Crystal & Symmetry & Case & Theory & Remark & Relaxation volume in charge state 0 [Å³] \\
\hline
quartz (SiO$_{2}$) & P3$_{2}$21, No. 154 & Cr in an interstitial position (Cr$_\text{i}$), in the lowest form on its migration path & HSE06 & a rival form or path lies close; not checked against measurements & 27.5 \\